Computed values

compound; space group; case; method; remark; result
CuSiP2; I-42d; -; hybrid DFT (HSE06); -; volume 18 Å³/atom
Sc5In2N7; C2/m; C2/m chemical order, 48% hetero-pairs; PET-OMAD-S (machine-learned potential); -; volume 12 Å³/atom
KBrCl6; C2/m; -; TASK; -; calculated minimum vertical band gap 2.596 eV
CTe2; P4_2/mnm; -; HLE16; doubtful; directionally averaged hole effective mass (harmonic mean) 1.285 m_e
Lu5Mn2C7; Cmmm; -; DFT (PBE); -; "cell parameter a 7.652 Å; unit-cell edge length b 13.97 Å; cell parameter along the c axis 3.363 Å"
TaNb2MoC4; P-1; C2/m atomic arrangement; r2SCAN+SOC; -; electronic density of states near the Fermi level (within about 0.4 eV) 0.348 states/eV per atom
Sr2NiI; P2_1/m; -; PET-OMat-S (machine-learned potential); -; "G_H 11.70 GPa; aggregate Young's modulus Y (VRH) 29.04 GPa; ν_VRH 0.242; longitudinal sound velocity v_l (polycrystalline) 2.784 km/s; polycrystalline transverse sound velocity 1.625 km/s; Θ_D (elastic) 165.9 K"
VPt2Ge; I4/mmm; -; PBEsol+SOC; not the ground state; net magnetic moment μ 0.3 Bohr magnetons per atom